DFT results

formula  symmetry  method  result
CuNi2Se4  Cmmm  r2SCAN  electrons per atom (filled shells, Cu 3d) 9.6; band centre from the Fermi level (filled shells, Cu 3d) -2.81 eV; electrons per atom (filled shells, Ni 3d) 8.6; band centre from the Fermi level (filled shells, Ni 3d) -2.67 eV; electrons per atom (filled shells, Se 4p) 4.5; band centre from the Fermi level (filled shells, Se 4p) -3.82 eV
IrPd3Sn4  Pm  r2SCAN  resistivity times mean free path along worst axis 36.5 ×10⁻¹⁶ Ω m²